Calculated properties

At the r2SCAN meta-GGA level, a Zn atom (bonded to 4 O; 3.99 Å from the defect) at an O vacancy (charge 0; the missing O was bonded to 1 In, 1 Ga and 2 Zn; nearest metals Ga at 1.5 Å, Zn at 1.7 Å, In at 2.3 Å, Zn at 2.6 Å and Zn at 3.3 Å) in amorphous InGaZnO4 (remark: such values missed their lab check; a learned potential made the glass) shows a quadrupole coupling C_Q of ⁶⁷Zn of 17.5 MHz and a field-gradient asymmetry η of 0.77.